Computed values

Task: estimate the LAK on r2SCAN geometries result for an O atom (bonded to 2 In and 1 Ga; 3.43 Å from the defect) at interstitial H (charge -1; as H on metal; nearest metals In at 1.9 Å, In at 2.0 Å, Ga at 3.2 Å, Ga at 3.3 Å and Ga at 3.4 Å) in amorphous form of InGaZnO4 (remark: such values missed their lab check; a learned potential made the glass; usually not the lowest form at this charge; includes a lasting rearrangement of the glass).
Answer: quadrupole coupling C_Q of ¹⁷O 5.89 MHz